Simulation summary

## C15H26O3S in P1, at 1.5 GPa
rVV10 results
remark: doubtful
hole effective mass (harmonic mean over directions): 5.321 mₑ